Crystal  Space group  Case  Functional  Remark  Result
C7H6ClNO4S  P-1  -1.5% axial strain along [001] at fixed cross-section  r²SCAN+D3(BJ)  -  uniaxial stress, positive in tension -0.265 GPa
Mn2CoZn  F-43m  -  PBEsol+DMFT  not the ground state  largest lasting moment of a d shell in the paramagnet 3.305 μB; largest instantaneous moment of a d shell 3.512 μB
SiO2  P1  +1% uniaxial strain along [100]  GGA-PBEsol  doubtful: it relaxed to a cell whose proportions differ from the given one's by over 8%  hole mass (harmonic mean over directions) 4.592 m_e; energy relative to the unstrained cell 0.534 meV/atom; uniaxial stress, positive in tension 1.058 GPa
Sr2Y2O5  P4/mmm  -  DD-RSH-CAM  -  computed smallest direct gap 5.140 eV; median energy of the optical transitions 10.81 eV
Ni7PtAl4  Pm  -  MACE-MPA-0 (machine-learned potential)  -  volume 12.0 Å³/atom
Mg3PtAu2  P4/mmm  -  PET-OMAD-S (machine-learned potential)  -  energy of formation -0.65 eV/atom
KRuO3  Pm-3m  -  GGA-PBEsol  -  energy of formation -1.25 eV/atom
Rh4PtSi2  R-3m  -  GGA-PBEsol  -  lowest optical phonon at the zone centre (negative if imaginary) 124.1 cm⁻¹
BaPbSeTe  R3m  -  r²SCAN  -  energy of formation -1.40 eV/atom
Mg2Ru2O7  Fd-3m  -  r²SCAN  -  density 5.003 g/cm³; mean distance to the nearest neighbour 1.965 Å; lattice constant a 9.875 Å; mean distance from the Mg site to its 2 nearest neighbours 2.138 Å
SrBi2TiO6  R3  at a pressure of 6 GPa  GGA-PBEsol  -  computed smallest direct gap 2.803 eV
Ti7In4  R-3m  -  GGA-PBEsol  -  density of states within about 0.4 eV of the Fermi level 1.351 states/eV per atom; spin polarisation near the Fermi level -1.28 %; largest spin moment on one atom 0.135 μB